First-principles data

According to r²SCAN+SOC, MgZnSn (space group P63/mmc) has a volume of 20.4 Å³/atom. According to HSE06+D3, Hf2Sn3S2Se8 (space group P3m1) (+3% biaxial strain in the (0001) plane) has a unit-cell parameter a of 3.866 Å, a unit-cell parameter c of 30.89 Å, a ρ_calc of 5.851 g cm⁻³, a mean nearest-neighbour (NN) spacing of 2.677 Å, a shortest Sn–neighbor distance in the first coordination shell of 2.624 Å and a d_max from Sn to its first coordination shell of 2.714 Å. According to WC, Hg6S5Te (space group R3) has a ΔH_f of -0.27 eV atom⁻¹. According to mBEEF, Mo₂S₃ (space group P2₁/m) (+0.5% uniaxial strain along [010]) has a N(E) within ~0.2 eV of E_F of 0.401 states/eV per atom.